{"formula": "reaction of adsorbed Al(CH3)2 with adsorbed MoCl4 to form adsorbed Al(CH3)2Cl and MoCl3 on Mo(110)", "xc": "optB88-vdW//rev-vdW-DF2", "remark": "the same calculation in rev-vdW-DF2 missed its lab check; close to its periodic image, so may depend on the cell's size; only an estimate, as no saddle converged; the top lies below the separated reactants or products", "ΔE‡ from the separately adsorbed reactants [eV]": 0.22}
{"formula": "surface step Ru(CH2CHCHCH2)* + O* → Ru* + CH2CHCHCH2O* on the Ru(10-11) surface", "xc": "rev-vdW-DF2", "remark": "this method missed its lab check; only an estimate, as no saddle converged", "ΔE‡ from the separately adsorbed reactants [eV]": 1.87}
{"formula": "the reaction Rh(Me-amd)(CO)2* + O* → Rh(Me-amd)(CO)* + CO2* on Rh(111)", "case": "Me-amd: N,N'-dimethylacetamidinate", "xc": "rev-vdW-DF2", "remark": "this method missed its lab check; the saddle is only one stage's, and another may be higher; DFT didn't follow the whole path", "ΔE‡ from the separately adsorbed reactants [eV]": 1.62}
{"formula": "reaction Ir(EtCp)(cod)* + O* → Ir(cyclo[CCH2CH2CHCHCH2CH2CH])(EtCp)* + OH* on Ir(111)", "case": "cod: 1,5-cyclooctadiene", "xc": "rev-vdW-DF2", "remark": "this method missed its lab check; a lower path, on which other bonds change too, may exist", "ΔE‡ from the separately adsorbed reactants [eV]": 0.98}
{"formula": "the reaction NH2* + O* → NH* + OH* on Si-terminated tetragonal MoSi2(112)", "xc": "r2SCAN+rVV10//rev-vdW-DF2", "remark": "the same calculation in rev-vdW-DF2 missed its lab check; a much lower path may exist", "ΔE‡ from the separately adsorbed reactants [eV]": 1.16}